Simulation summary

According to HSE06, with r²SCAN's spin-orbit correction, monoclinic InSb3Se6 (P21/m) has a computed absorber energy bandgap (Eg) in the photodiode of 0.61 eV.